GGA-PBEsol gives Ba4N4ClF in C2 an atomic volume of 22 Å³ per atom. rev-vdW-DF2 gives Cu2MoCl6 in R-3 an atomic volume of 22 Å³ per atom. GGA-PBEsol predicts that Mg5Se4Te in I-4m2 has an atomic volume of 27 Å³ per atom. PET-OMat-S (machine-learned potential) predicts that Ga2PSb in I-42d has an atomic volume of 25 Å³ per atom.